An O atom (neighbours Ga at 1.82 Å (which has 4 O), Zn at 1.91 Å (4 O), Zn at 2.01 Å (4 O); 3.04 Å from the defect) at an O vacancy holding one H (charge +1; as H on metal; the missing O was bonded to 1 Ga and 3 Zn; nearest metals Zn at 1.8 Å, Zn at 1.9 Å, Zn at 2.6 Å, Ga at 3.0 Å and In at 3.4 Å) in non-crystalline InGaZnO4 was studied in DFT (r2SCAN) (remark: not checked against measurements; a learned potential made the glass; without the cell's charged background, about 0.2 eV higher per unit of positive charge; with the core hole its sign may differ), where its initial-state O 1s core-level binding energy shift relative to the O average in the defect-free film equals -0.48 eV and its change in the atom's initial-state O 1s binding energy on introducing the defect equals -0.65 eV.